Calculated properties

ωB97M-V/SMD//B3LYP-D4 gives the aqueous cleavage of the Si-H bond of Si(SiH3)(PH2)(OH)-H (a cluster model of silicon with phosphorus) by OH⁻ (3 extra explicit H2O, [etchant] = 1 M, associative pathway) (remark: this method missed its lab check) a relative Gibbs energy of the post-reaction complex (25 °C, separated reactants as zero) of -89.4 kJ/mol. ωB97M-V/C-PCM//B3LYP-D4 predicts that the aqueous cleavage of the Si-O bond of Si(OH)3-OSiH3 (a cluster model of SiO2) by water (helped by H2PO4⁻) (3 further explicit waters, etchant at 1 mol/L, associative path) (remark: this method missed its lab check) has a relative Gibbs energy of the post-reaction complex (25 °C, separated reactants as zero) of 25.0 kJ/mol. LC-ωPBE-D3(BJ)/SMD//B3LYP-D4 gives the aqueous cleavage of the B-N bond of B(OH)2-NHB(NH2)2 (a cluster model of boron nitride) by H3PO4 (3 extra explicit H2O, [etchant] = 1 M, associative pathway) (remark: this method missed its lab check) a relative Gibbs energy of the post-reaction complex (25 °C, separated reactants as zero) of -29.2 kJ/mol. ωB97M-V/SMD//B3LYP-D4 gives H3PO4-mediated Si–N bond cleavage in the Si(NHSiH3)F2-NHSiH3 cluster model of SiN_x in water (3 extra explicit H2O, [etchant] = 1 M, associative pathway) (remark: this method missed its lab check) a relative Gibbs energy of the post-reaction complex (25 °C, separated reactants as zero) of -36.7 kJ/mol. LC-ωPBE-D3(BJ)/SMD//B3LYP-D4 predicts that the cleavage of the Si–O bond by HF in water for the Si(OH)3-OGe(OH)3 cluster model of oxidized SiGe (3 extra explicit H2O, [etchant] = 1 M, associative pathway) (remark: this method missed its lab check) has a relative Gibbs energy of the post-reaction complex (25 °C, separated reactants as zero) of 3.9 kJ/mol. ωB97M-V/C-PCM//B3LYP-D4 gives HF-mediated Si–N bond breaking with H3O⁺ participation in the Si(NH2)3-NH2 cluster model of SiN_x in aqueous media (associative reaction path, 1 M etchant as a preformed complex, 3 added explicit waters) (remark: this method missed its lab check) a relative Gibbs energy of the post-reaction complex (25 °C, separated reactants as zero) of -223.5 kJ/mol. r²SCAN-D4/SMD//B3LYP-D4 gives the aqueous cleavage of the Si-N bond of Si(NH2)3-NHSiH3 (a cluster model of silicon nitride) by HF with acetic acid (3 further explicit waters, etchant at 1 mol/L, its parts already together, associative path) (remark: this method missed its lab check) a relative Gibbs energy of the post-reaction complex (25 °C, separated reactants as zero) of -103.4 kJ/mol. DLPNO-CCSD(T)/CBS//B3LYP-D4 plus ωB97M-V/SMD solvation gives the aqueous cleavage of the Si-C bond of SiF3-CH3 (a cluster model of a low-k organosilicate) by water (4 further explicit waters, in pure water, associative path) (remark: this method missed its lab check) a relative Gibbs energy of the post-reaction complex (25 °C, separated reactants as zero) of -50.7 kJ/mol. PBE0-D3(BJ)/SMD//B3LYP-D4 gives the aqueous silicon nitride etch step in which water breaks the Si-N bond of the model cluster Si(NH2)3-NHSiH3 with the help of F⁻ (3 extra explicit H2O, [etchant] = 1 M, associative pathway) (remark: this method missed its lab check) a relative Gibbs energy of the post-reaction complex (25 °C, separated reactants as zero) of -17.6 kJ/mol. PBE0-D3(BJ)/SMD//B3LYP-D4 predicts that Si–N bond cleavage by aqueous OH⁻ in the silicon nitride cluster model Si(OH)3-NH2 (1 further explicit water, etchant at 1 mol/L, associative path) (remark: this method missed its lab check; with so few waters the separated reactants lie too high, so the etchant seems too reactive) has a relative Gibbs energy of the post-reaction complex (25 °C, separated reactants as zero) of -65.7 kJ/mol. PBE0-D3(BJ)/SMD//B3LYP-D4 predicts that the aqueous cleavage of the Si-N bond of Si(NH2)2-NH in the ring Si(NH2)2NH(SiH2NH) (a cluster model of silicon nitride) by HF (3 further explicit waters, etchant at 1 mol/L, associative path) (remark: this method missed its lab check) has a relative Gibbs energy of the post-reaction complex (25 °C, separated reactants as zero) of -138.6 kJ/mol. r²SCAN-D4/SMD//B3LYP-D4 gives Ge-Ge bond cleavage in GeH(OH)2-GeH3 (a cluster model of germanium) by OH⁻ in aqueous solution (3 extra explicit H2O, [etchant] = 1 M, associative pathway) (remark: this method missed its lab check) a relative Gibbs energy of the post-reaction complex (25 °C, separated reactants as zero) of -5.0 kJ/mol. LC-ωPBE-D3(BJ)/SMD//B3LYP-D4 predicts that Si-Si scission by H2O(l) (Si model cluster: SiH2(OH)-Si(OH)3) (3 additional explicit water molecules, pure water, associative mechanism) (remark: this method missed its lab check) has a relative Gibbs energy of the post-reaction complex (25 °C, separated reactants as zero) of -98.1 kJ/mol. ωB97M-V/C-PCM//B3LYP-D4 gives the aqueous cleavage of the Si-O bond of Si(OH)3-OAl(OH)2(H2O) (a cluster model of a silicate of Al) by water (3 further explicit waters, in pure water, associative path) (remark: this method missed its lab check; includes the metal's uptake of water; the metal may hold too few waters; forms with a further bridge, which can be much lower, were left out) a relative Gibbs energy of the post-reaction complex (25 °C, separated reactants as zero) of 6.8 kJ/mol. PBE0-D3(BJ)/SMD//B3LYP-D4 predicts that aqueous-phase scission of the titanium–oxygen bond in TiF3-OTi(OH)3 (a molecular model for TiO2) by HCl (via initial addition of the incoming ligand to the metal, 1 M etchant as a preformed complex, 3 added explicit waters) (remark: this method missed its lab check; includes the metal's uptake of water; the metal may hold too few waters; forms with a further bridge, which can be much lower, were left out) has a relative Gibbs energy of the post-reaction complex (25 °C, separated reactants as zero) of -4.5 kJ/mol. ωB97M-V/C-PCM//B3LYP-D4 predicts that cleavage of the Si–O bond by the oxygen atom of NH2OH in a Si(OH)2F-OSiH3 cluster representing SiO2 in water (3 extra explicit H2O, [etchant] = 1 M, associative pathway) (remark: this method missed its lab check) has a relative Gibbs energy of the post-reaction complex (25 °C, separated reactants as zero) of 30.8 kJ/mol. ωB97M-V/C-PCM//B3LYP-D4 predicts that the aqueous cleavage of the Si-O bond of Si(OSiH3)F2-OSiH3 (a cluster model of SiO2) by HF with HCl (3 further explicit waters, etchant at 1 mol/L, its parts already together, associative path) (remark: this method missed its lab check) has a relative Gibbs energy of the post-reaction complex (25 °C, separated reactants as zero) of 33.2 kJ/mol. r²SCAN-D4/SMD//B3LYP-D4 gives the aqueous cleavage of the Ge-O bond of Ge(OH)3-OSi(OH)3 (a cluster model of SiGe's oxide) by H2O2 (keeping its O-O bond) (3 extra explicit H2O, [etchant] = 1 M, associative pathway) (remark: this method missed its lab check) a relative Gibbs energy of the post-reaction complex (25 °C, separated reactants as zero) of 23.9 kJ/mol. LC-ωPBE-D3(BJ)/SMD//B3LYP-D4 predicts that the reaction of the HF2⁻ anion with SiH2F–GeH3 (model compound for SiGe) that cleaves the Si–Ge linkage in water (3 extra explicit H2O, [etchant] = 1 M, associative pathway) (remark: this method missed its lab check) has a relative Gibbs energy of the post-reaction complex (25 °C, separated reactants as zero) of -94.0 kJ/mol. ωB97M-V/C-PCM//B3LYP-D4 gives aqueous-phase scission of the tantalum–oxygen bond in TaO(OH)2-OTaO(OH)2 (a molecular model for Ta2O5) by H3PO4 (3 additional explicit water molecules, 1 M etchant, pathway in which the metal first binds the incoming group) (remark: this method missed its lab check; includes the metal's uptake of water; the metal may hold too few waters; forms with a further bridge, which can be much lower, were left out) a relative Gibbs energy of the post-reaction complex (25 °C, separated reactants as zero) of -97.6 kJ/mol. ωB97M-V/SMD//B3LYP-D4 gives the bond-breaking attack of water aided by F⁻ on the Si–Si bond of the Si model cluster Si(OH)3-SiH3 in aqueous solution (3 extra explicit H2O, [etchant] = 1 M, associative pathway) (remark: this method missed its lab check) a relative Gibbs energy of the post-reaction complex (25 °C, separated reactants as zero) of -105.9 kJ/mol. ωB97M-V/C-PCM//B3LYP-D4 predicts that Si–N bond cleavage by aqueous HF2⁻ in the silicon nitride cluster model Si(NH2)F2-N(SiH3)2 (3 extra explicit H2O, [etchant] = 1 M, associative pathway) (remark: this method missed its lab check) has a relative Gibbs energy of the post-reaction complex (25 °C, separated reactants as zero) of -98.5 kJ/mol. DLPNO-CCSD(T)/CBS//B3LYP-D4 plus ωB97M-V/SMD solvation gives Si-O acid hydrolysis of SiF3-OH by H3O⁺(aq) (3 extra explicit H2O, [etchant] = 1 M, associative pathway) (remark: this method missed its lab check; probably too high, as the hydronium must stay beside the bond) a relative Gibbs energy of the post-reaction complex (25 °C, separated reactants as zero) of 34.1 kJ/mol. ωB97M-V/C-PCM//B3LYP-D4 predicts that the aqueous cleavage of the In-O bond of In(OH)2(H2O)-OZn(OH)(H2O)2 (a cluster model of an oxide of In, Ga, Zn or Sn, such as IGZO or ITO) by oxalic acid (3 additional explicit water molecules, 1 M etchant, pathway in which the metal first binds the incoming group) (remark: this method missed its lab check; includes the metal's uptake of water; the metal may hold too few waters; forms with a further bridge, which can be much lower, were left out) has a relative Gibbs energy of the post-reaction complex (25 °C, separated reactants as zero) of -58.8 kJ/mol.